surface decomposition of SiBr3CH3* to SiBr2CH3* + Br* on the Si termination of TaSi2(10-12) by harmonic transition-state theory on r2SCAN+rVV10//rev-vdW-DF2 (remark: the same calculation in rev-vdW-DF2 missed its lab check on barriers) -> base-10 logarithm of the forward reaction rate constant in s⁻¹ at 200 °C 7.2, base-10 logarithm of the forward reaction rate constant in s⁻¹ at 300 °C 8.1, base-10 logarithm of the forward reaction rate constant in s⁻¹ at 400 °C 8.7, log10 of the reverse rate coefficient in s⁻¹ per surface site at 300 °C, for unit coverages of the reacting species -1.7, log10 of the probability of reaction per surface impingement from the gas at 300 °C -4.6
F-43m 3C-SiC with As impurities filling 6.25% of the C sites (N_As = 3.0×10²¹ cm⁻³), periodic charge-neutral doping, pristine r2SCAN lattice constants, SOC not included by HSE06 on r2SCAN geometries (remark: not checked against measurements) -> electron Fermi energy (EF − Ec) with the donors replaced by host atoms and their electrons compensated by jellium 1.017 eV
amorphous indium gallium zinc oxide with an atomic ratio of In:Ga:Zn = 1:1:2, O atom (bonded to 1 Ga and 2 Zn; to 1 Ga and 3 Zn without the defect; 2.71 Å from the defect) at an O vacancy (charge +2; the missing O was bonded to 1 Ga and 2 Zn; nearest metals Zn at 1.9 Å, Zn at 2.1 Å, Ga at 2.6 Å, Ga at 3.1 Å and Zn at 3.2 Å) by HSE06 on r2SCAN geometries (remark: such values missed their lab check; a learned potential made the glass) -> NQCC C_Q for ¹⁷O -3.07 MHz
Mg on the Al sublattice at the Σ5 (210)[001] symmetric tilt GB of Cu3Au-type Al3Sc, Γ = 1/1.12 atoms/nm² by PBEsol (remark: not checked against measurements) -> energy change on moving the solute from a substitutional site in bulk Al3Sc to the most stable segregation site -0.18 eV